DFT results

| compound | space group | case | theory | result |
|---|---|---|---|---|
| WAu5 | P-62m | - | optB88-vdW | DOS within ~0.2 eV of E_F 0.630 states/eV per atom |
| CuZnO2 | P3m1 | -2% uniaxial strain along [1-100] | DFT-r2SCAN | DOS within ~0.2 eV of E_F 0.654 states/eV per atom; average electron speed at the Fermi level 2.238 10⁵ m/s; strain energy 1.321 meV per atom; uniaxial stress (+ tensile, − compressive) -1.824 GPa |